Simulation summary

With LDA on r2SCAN+rVV10 geometries, we obtain for Zr(Hf) substitutional point defect at the 180° domain wall with (100) wall plane in FE orthorhombic Pca2_1 HfO2 (with the tetragonal pattern reversed and the polar layers in register, charge 0, defect at (0, 0, 0) of the non-polar parent's cell, one defect per 51 Å² of wall) (remark: not checked against measurements) a defect binding energy at the domain wall, where positive values favour binding of 0.029 eV and an absolute value of the defect energy difference between the two domains of 0.000 eV.